With LAK on r2SCAN geometries, we obtain for a Ga atom (bonded to 4 O; 2.69 Å from the defect) at interstitial H (charge +1; as a hydroxyl; nearest metals Zn at 2.3 Å, Zn at 2.4 Å, Zn at 2.5 Å, In at 2.5 Å and In at 2.7 Å) in amorphous-phase InGaZnO<sub>4</sub> (remark: such values missed their lab check; a learned potential made the glass) a quadrupole coupling C_Q of ⁷¹Ga of 16.6 MHz.